LDA predicts that the (100) surface of AgCuHgSiS4 [I-4] (8.3 Å film) has a work function φ of 5.7 eV.